Calculated properties

With r²SCAN on r²SCAN+rVV10 geometries, we obtain for a C atom (in C2H6NSi; bonded to 3 H and N) of the adsorbed product of the step O-SiH(NMe2)2* → O-SiH(NMeCH2)* + HNMe2 (earlier: SiH(NMe2)3 binds at O-H and loses NMe2 as HNMe2) on am-SiO2 with a surface OH concentration of 4.1 per nm² (adsorbate coverage of 0.69 per nm²) (remark: one small patch, and a learned potential made the glass; the surface is metastable, as it has a lower form; the product may have lower forms) a Bader atomic charge q(C) in the electronic ground state of 0.33 e, a Bader charge on core-ionised C, counting the hole's positive charge of -0.78 e and an increase in the adsorbate's Bader electron population with the core hole (an overestimate of the charge transfer) of 0.09.